DFT results

Task: estimate the DFT (PBE) result for SnTiAs2Se2 (Imm2, orthorhombic) (remark: doubtful).
Answer: c-axis lattice parameter 13.44 Å